We ran DD-PBE0 on HSE06 geometries on Mo on In's site in bixbyite In2O3 (space group Ia-3) (charge +1, spin 1, on the In site with 6 O at a mean 2.19 Å, about C2 symmetry, nucleus: In with 6 O at 2.17 to 2.26 Å, 3.82 Å from the atom with the most spin, mean of 2 alike) and found that its CQ(¹¹⁵In) is 156 MHz and its net spin within the atom's Voronoi cell is 0.002 electrons.